Task: estimate the r²SCAN shifted to the HSE06 gap with spin–orbit coupling result for YPbLiCl6 (space group P-31c, trigonal).
Answer: onset of direct absorption at 1 per μm 4.26 eV, calculated onset above band gap 0.08 eV, onset of direct absorption at 10 per μm 4.49 eV, direct absorption at 589 nm 0.00 per μm and efficiency of an ideal solar cell 0.5 μm thick by direct absorption 0.0 %

Q: What does r²SCAN shifted to the HSE06 gap give for PaGeO4F (space group C2/m)?
A: The onset of direct absorption at 1 per μm is 4.95 eV, the calculated onset above band gap is 0.12 eV, the onset of direct absorption at 10 per μm is 5.20 eV, the direct absorption at 589 nm is 0.00 per μm and the efficiency of an ideal solar cell 0.5 μm thick by direct absorption is 0.0 %.